Computed values

* InGaZnO4 (amorphous, low density, 5.24 g/cm³), O atom (bonded to 2 Ga and 1 Zn at 1.84 to 1.98 Å), pristine, quenched model 3: r2SCAN with semicore states (remark: such values missed their lab check; a learned potential made the glass) oxygen-17 quadrupolar coupling C_Q 5.18 MHz
* α-quartz O2Si, vacancy-Zr pair (V_Si–Zr_Si), charge -1, spin 1/2, about C1 symmetry, nucleus: O with 1 O at 1.32 Å and 1 Zr at 2.42 Å, part of the defect and with the most spin: r2SCAN on HSE06 geometries (remark: in a test radical the isotropic part was over 25% off the all-electron value) a_iso(¹⁷O) -86.3 MHz, ¹⁷O axial hyperfine parameter b with A∥ = a + 2b -111 MHz
* bare Ru(0001), reaction [C6H15O3Si]* + MoO2Cl2 → Cl* + [C6H15O3Si]MoO2Cl* at a full inhibitor layer of trimethoxy(propyl)silane (bound by Si(nPr)(OMe)3 → SiC6H15O3* + ½ H2; 1.9 per nm²), 1.57 nm² cell, gas at 10 Pa: transition-state theory on optB88-vdW//r2SCAN+rVV10 (remark: not checked against measurements; from a constrained structure, not a true saddle; the adsorbed precursor is ionized, so this holds only at about one per cell; the top may be a constrained point on the way into the layer; with estimated vibrations) common logarithm of the forward reaction rate coefficient (per second, from the adsorbed state) at 400 °C 6.3